DFT results

compound	space group	theory	atomic volume [Å^3/atom]
Cu3In2RhO6	C2/m, monoclinic	PET-OMAD-S (machine-learned potential)	12.9